Computed values

According to DFT-PBE, W2Ni3Si [P63/mmc] has a net magnetization of 0.00 μ_B/atom. According to r2SCAN+rVV10, MgCoTe2 [I-42d] has a net magnetization of 0.00 μ_B/atom. According to r2SCAN+rVV10, NaCuSiS3 [P21] has a net magnetization of 0.00 μ_B/atom. At the DFT-HSE06 level, Tl2Cu2SnSe4 [C222] shows a net magnetization of 0.00 μ_B/atom. At the r2SCAN+rVV10 level, monoclinic MnRh2Se4 [C2/m] shows a net magnetization of 0.00 μ_B/atom. According to DFT-r2SCAN, orthorhombic SrEuPt2 [Cmcm] has a net magnetization of 0.00 μ_B/atom. According to r2SCAN+U, monoclinic CrGeO3 [P2_1/c] has a net magnetization of 0.00 μ_B/atom. At the DFT-r2SCAN level, hexagonal Gd6IrAu2 [P-62m] shows a net magnetization of 5.37 μ_B/atom.